{"formula": "TlRhF3", "sg": "Pm-3m", "xc": "r2SCAN", "volume [Å³/atom]": 15.3}